formula & symmetry & system & theory & remark & result \\
\hline
monoclinic HfO2 & P21/c & Cr on Hf's site & DD-RSH-CAM & this method missed its lab check on levels & 300 K emission peak width (FWHM) for capture of a VBM hole by the -2 charge state 0.92 eV \\
gas-phase dissociation TiCp(OH)3 → TiCp(OH)2 + OH & - & - & PBE0-D3(BJ)//ωB97X-D3(BJ) & not checked against measurements & D_0 3.86 eV \\
second transition state in the aqueous cleavage of the Ge-Ge bond of Ge(GeH3)(SiH3)(OH)-GeH3 (a cluster model of SiGe) by OH⁻ & - & 3 further explicit waters, etchant at 1 mol/L, associative path; at this point: Ge-Ge breaks & B3LYP-D4/C-PCM & - & Ge-Ge bond distance (bond to the leaving group) 2.804 angstrom; imaginary-mode frequency ν$_i$ (magnitude) 68 cm⁻¹ \\
reduced-density amorphous InGaZnO$_4$ (ρ = 5.53 g cm⁻³) & - & In atom (with a share of the trapped electrons; neighbours O at 2.19, 2.20 and 2.22 Å; nearest metal In at 2.98 Å; 2.71 Å from the defect) at interstitial H (charge -1; as a hydroxyl; nearest metals Zn at 2.5 Å, Ga at 2.6 Å, In at 2.7 Å, Zn at 2.8 Å and Ga at 3.0 Å) & DFT-r2SCAN & not checked against measurements; a learned potential made the glass; the structure isn't a minimum in HSE06; metals trap two of the electrons, and in HSE06 such forms are almost never as stable as charge +1; includes a lasting rearrangement of the glass; without the cell's charged background, about 0.2 eV higher per unit of positive charge; with the core hole its sign may differ & In 1s BE shift (initial state only) vs. mean In BE of the defect-free film 0.86 eV; initial-state In 1s core-level binding energy shift relative to the same atom in the defect-free structure 0.71 eV \\
reaction MoCl2* + H* → MoCl* + HCl* on Mo/Si-terminated tetragonal MoSi2(110) & - & - & harmonic transition-state theory on RPBE//rev-vdW-DF2 & - & log₁₀(k$_1$/s⁻¹), forward step, per site with θ = 1 for each adsorbed reactant, T = 200 °C -2.7; log₁₀(k$_1$/s⁻¹), forward step, per site with θ = 1 for each adsorbed reactant, T = 300 °C 0.1; log₁₀(k$_1$/s⁻¹), forward step, per site with θ = 1 for each adsorbed reactant, T = 400 °C 2.1; lg(k$_{rev}$/s⁻¹) at 300 °C, site-normalised, unit coverages 12.5 \\
Ru(C$_2$H$_5$)(CO)$_2$ adsorbed on the Ru(0001) surface & - & - & r²SCAN+rVV10//rev-vdW-DF2 & the same calculation in rev-vdW-DF2 missed its lab check & E$_{form}$ using solid Ru and CH$_4$, H$_2$O and H$_2$ gases as references 3.87 eV \\
cubic ScAl & Pm-3m & oxygen in an interstitial position (O$_{i}$) & r²SCAN + defect scattering theory & not checked against measurements & dρ_0/dc (c → 0) 9.85 μΩ cm per at.% \\
amorphous Si3N4 with 4.3 F and 4.3 NH per nm² & - & reaction MoF6 → MoF5* + F* (opening one of the surface's Si-N bonds), 1.16 nm² cell, gas at 10 Pa & transition-state theory on optB88-vdW//r²SCAN+rVV10 & r2SCAN+rVV10 missed its lab check on sticking probabilities; a higher saddle may lie on the way; its edge-sharing tetrahedra may be unusually reactive; no saddle was found; one patch of a glass that a learned potential made; the product can fall back, so it assumes a further step that takes 1 s; the slab has a lower form & log10(net TOF / s⁻¹) at 150 °C, without competing reactions 0.1; log10(net TOF / s⁻¹) at 250 °C, without competing reactions -2.3; log10(net TOF / s⁻¹) at 350 °C, without competing reactions -3.9; log10(net TOF / s⁻¹) at 450 °C, without competing reactions -5.1 \\
Gd dopant on the Al sublattice at the (21-30)-plane 180° domain wall in wurtzite AlN & - & IDB*-type boundary kinked every 2½ cells, advancing by displacement of its kinks, defect in the 0 charge state, 82 Å² of wall per defect & HSE06 on r²SCAN+rVV10 geometries & not checked against measurements & abs(E$_{domain}$ 1 − E$_{domain}$ 2) of the defect 0.000 eV \\
amorphous In-Zn oxide (In:Zn = 1:1) & - & O atom (bonded to 4 In at 2.12 to 2.57 Å), defect-free, quenched sample 2 & DFT-r2SCAN & such values missed their lab check; a learned potential made the glass & ¹⁷O C_Q 2.74 MHz; asymmetry η$_Q$ of the quadrupole coupling tensor 0.73 \\
pristine NiAl(110) & - & surface Ni atom (bonded to 6 Al and 4 Ni, and to C of the adsorbate; level with the adsorbate-free surface's top heavy atom) beside reacted Mo(CO)6 (split into C5MoO5 (on Al and Ni) and CO (on Ni)), θ = 1.08 nm⁻² & r²SCAN ΔSCF on r²SCAN+rVV10 geometries & its lab check passed, but had no case like this; other products may be lower & E$_B$(Ni 2p3/2) (E$_F$ = 0, calibrated to one experimental line) 853.76 eV; nickel 2p3/2 core-electron binding energy shift (ΔCEBE) from the same level in the substrate 0.88 eV; ΔBE_initial(Ni 2p3/2) vs. substrate peak 0.95 eV; relaxation contribution to the Ni 2p3/2 chemical shift with respect to the substrate peak -0.07 eV \\
B2 adspecies on the Al termination of RuAl(100) & - & - & RPBE//rev-vdW-DF2 & the same calculation in rev-vdW-DF2 missed its lab check & formation energy ΔE$_f$ with respect to gaseous BH$_3$ and H$_2$ 0.35 eV \\
amorphous MoO$_3$ with 4.1 × 10¹⁴ OH/cm² (model of Mo native oxide) & - & reaction O-[C6H11]* + MoO2Cl2 → O-MoO2Cl* + [C6H11]Cl at a full inhibitor layer of 3-hexyne (bound by hexyne + H* → C6H11*; 2.7 per nm²), less one molecule per cell,, surface cell area 1.46 nm² & r²SCAN+rVV10 & an unconfirmed saddle; one patch of a glass that a learned potential made & r‡(C–Cl) for the reacting atoms 1.76 angstrom; r‡(Mo–O) for the reacting atoms 2.29 angstrom; r‡(C–O) for the reacting atoms 1.90 angstrom; r‡(Mo–Cl) for the reacting atoms 3.00 angstrom \\
an O vacancy with added N near the interface of amorphous Al2O3 on amorphous InGaZnO4 & - & 0.4 Å into the amorphous Al2O3 from interface 2 & DFT-r2SCAN & one site in one model; includes a wider rearrangement of the stack; not checked against measurements & binding energy E$_b$ referenced to an isolated N atom, positive for a bound state, with the defect charge unchanged at +1 4.14 eV \\
am-Al$_2$O$_3$ with a surface OH concentration of 7.2 per nm² & - & C atom (in C6H19AlN3; bonded to 3 H and N; C-N 1.48 Å; one of 2 alike) of reacted Al(NMe2)3 (turned into C6H19AlN3 (with H from the slab, on Al and O)), θ = 0.90 nm⁻² & HSE06 ΔSCF on r²SCAN+rVV10 geometries & its lab check passed, but had no case like this; one small patch, and a learned potential made the glass; the surface is metastable, as it has a lower form; other products may be lower & C 1s core ionization energy (relative to the vacuum level of the surface with no adsorbate, calibrated using one experimental peak) 291.93 eV \\
O$_2$ on bare C-type (bixbyite) In$_2$O$_3$(111) & - & non-dissociative adsorption, θ = 0.56 nm⁻² & ωB97M-V//r²SCAN+rVV10 & not checked against measurements & adsorption energy, negative when adsorption is favourable -0.22 eV \\
Gd/Ta co-doped tetragonal ZrO$_2$ (P42/nmc) with 12.5% Gd and 12.5% Ta on the cation sites & - & zero stress, one Zr$_{24}$Gd$_4$Ta$_4$O$_{64}$ special quasirandom structure (SQS) & r²SCAN+rVV10 & - & ECN(Gd) 7.8; mean bond distance of Gd to its bonded neighbours 2.345 angstrom; ECN(Zr) 6.7; mean bond distance of Zr to its bonded neighbours 2.157 angstrom; ECN(Ta) 4.8; mean bond distance of Ta to its bonded neighbours 1.946 angstrom \\
transfer of one chlorine atom from adsorbed MoO(NH)Cl$_4$ to the Mo/N-terminated β-Mo$_2$N(001) surface to leave adsorbed MoO(NH)Cl$_3$ & - & - & r²SCAN+rVV10//rev-vdW-DF2 & this method puts whole depositions too far uphill & energy change of the surface reaction, each species adsorbed on its own -2.56 eV \\
cubic Cu & Fm-3m & uniaxial tension along [111] superimposed on a constant hydrostatic tensile stress of 2 GPa, other stress components relaxed, stress and strain relative to the hydrostatic state & DFT-r2SCAN & past the first instability in r2SCAN & transverse strain perpendicular to the loading direction and to [1-10] at 22.5% tensile strain -2.9 %; transverse strain perpendicular to the loading direction and to [1-10] at 25% tensile strain -3.1 %; transverse strain perpendicular to the loading direction and to [1-10] at 27.5% tensile strain -3.3 % \\
gaseous SnCl3(NEtMe) & - & - & PBE0-D3(BJ) & - & magnitude of the dipole moment 3.30 D; E(HOMO) -7.15 eV; theoretical frontier orbital energy gap 4.88 eV; ZPVE 299.4 kJ/mol; S°(298 K) 470 J/(mol K); wavenumber of the strongest IR-active mode in the harmonic approximation 385 cm⁻¹ \\
Hf(OMe)4 adsorbed on amorphous SiO2 with 4.1 F per nm² & - & non-dissociative adsorption, θ = 0.69 nm⁻² & r²SCAN+rVV10 & one small patch, and a learned potential made the glass; the surface is metastable, as it has a lower form; at best metastable, as a reacted form is lower in r2SCAN+rVV10 & slab deformation energy 2.57 eV; deformation energy of the adsorbate 1.30 eV; interaction energy of adsorbate and substrate frozen in their adsorbed geometries -5.17 eV; dispersion component of the adsorption energy from the nonlocal correlation functional -0.44 eV \\
gas-phase reaction Ru(CO)4(NCMe) → Ru(CO)4 + MeCN & - & NCMe: acetonitrile & CCSD(T)//PBE0-D3(BJ) & - & enthalpy of bond dissociation at 298 K 80.2 kJ/mol \\
amorphous InGaZnO_x (In/Ga/Zn molar ratio 2/1/2) & - & In atom (neighbours O at 2.08, 2.12, 2.16, 2.16 and 2.22 Å; nearest metal Zn at 3.03 Å; 3.17 Å from the defect) at interstitial H (charge 0; as H on metal; nearest metals Zn at 1.7 Å, In at 2.0 Å, Zn at 3.1 Å, In at 3.2 Å and Ga at 3.3 Å) & HSE06 on r²SCAN geometries & a learned potential made the glass; the structure isn't a minimum in HSE06; this form is never the stable one in HSE06 & s-projected atomic spin population (PAW sphere) -0.002 electrons; p component of the local spin magnetization in the PAW sphere -0.002 electrons; local d spin magnetization in the PAW sphere 0.000 electrons \\
bare Ir(111) surface & - & surface Ir atom (bonded to 9 Ir, and to C of the adsorbate; 0.1 Å above the adsorbate-free surface's top heavy atom; one of 2 alike) beside intact adsorbed RuCp2, θ = 0.98 nm⁻² & r²SCAN ΔSCF on r²SCAN+rVV10 geometries & its lab check passed, but had no case like this; partly dissociated, with a bond stretched by over 18%; at best metastable, as a reacted form is lower & E$_B$(Ir 4f7/2) (E$_F$ = 0, calibrated to one experimental line) 60.52 eV; iridium 4f7/2 core-electron binding energy shift (ΔCEBE) from the same level in the substrate -0.29 eV; ΔBE_initial(Ir 4f7/2) vs. substrate peak -0.41 eV; relaxation contribution to the Ir 4f7/2 chemical shift with respect to the substrate peak 0.12 eV \\